| compound | symmetry | system | method | remark | result |
|---|---|---|---|---|---|
| MgLa2Pt2Al3 | Cm | - | HSE06 | - | density of states within about 0.2 eV of the Fermi level 0.606 states/eV per atom |
| BaAg2Al | R-3m | (11-20) surface, 11.4 Å film | HISS+SOC | - | density of states within about 0.2 eV of the Fermi level 0.625 states/eV per atom |
| Ta3Pt4 | I4/mmm | (110) surface, 9.5 Å film | r2SCAN | - | density of states within about 0.2 eV of the Fermi level 0.569 states/eV per atom |
| LaRuFeSi2 | I-4m2 | (100) facet, 8.2 Å thick film | r2SCAN | - | density of states within about 0.2 eV of the Fermi level 0.591 states/eV per atom; spin polarisation near the Fermi level 1.52 %; largest spin moment on one atom 2.754 μB |
| CaY4Pt5 | P4/mmm | (101) facet, 10.2 Å thick film | HSE06 | - | density of states within about 0.2 eV of the Fermi level 0.444 states/eV per atom |
| NbW | Fd-3m | - | HLE17 | - | density of states within about 0.2 eV of the Fermi level 0.616 states/eV per atom; mean Fermi velocity 7.970 10⁵ m/s |
| Hf3Rh2PdAl3 | P-62m | (10-10) facet, 6.2 Å thick film | BEEF-vdW | - | density of states within about 0.2 eV of the Fermi level 1.001 states/eV per atom |
| La2Pt6Zn | P-3m1 | (0001) surface, 12.1 Å film | r2SCAN | - | density of states within about 0.2 eV of the Fermi level 0.236 states/eV per atom |
| NbMo | Fd-3m | (110) surface, 9.0 Å film | r2SCAN | doubtful | density of states within about 0.2 eV of the Fermi level 0.874 states/eV per atom |
| Au2GeSb | Pmmn | (100) facet, 12.5 Å thick film | r2SCAN | - | density of states within about 0.2 eV of the Fermi level 0.411 states/eV per atom |
| HfTiMoNi | P4mm | (110) facet, 11.2 Å thick film | optPBE-vdW | - | density of states within about 0.2 eV of the Fermi level 1.142 states/eV per atom |
| CaAu2Zn5 | Immm | (010) facet, 11.1 Å thick film | r2SCAN+SOC | - | density of states within about 0.2 eV of the Fermi level 0.372 states/eV per atom |